Calculated properties

crystal; space group; case; functional; remark; result
vanadium(IV) oxide; P2_1/c; -; PBE; -; "density of states within about 0.4 eV of the Fermi level 0.414 states/eV per atom; spin polarisation near the Fermi level 95.32 %; shear modulus (Hill average) 97.80 GPa; Young's modulus (Hill average) 254.1 GPa; Poisson's ratio (Hill average) 0.299; longitudinal speed of sound in a polycrystal 8.329 km/s"
In4Al2N3Sb3; Cm; -; r2SCAN; -; density of states within about 0.4 eV of the Fermi level 0.184 states/eV per atom
V5Mn5Si6; P31m; -; PBE; not the ground state; "density of states within about 0.4 eV of the Fermi level 0.973 states/eV per atom; spin polarisation near the Fermi level -0.86 %; largest spin moment on one atom 2.133 μB"
Ti5Nb5Ge6; Amm2; +3.6% uniaxial strain along [100], other dimensions held; PBEsol; -; "density of states within about 0.4 eV of the Fermi level 0.760 states/eV per atom; energy relative to the unstrained cell 19.22 meV/atom; uniaxial stress, positive in tension 10.06 GPa"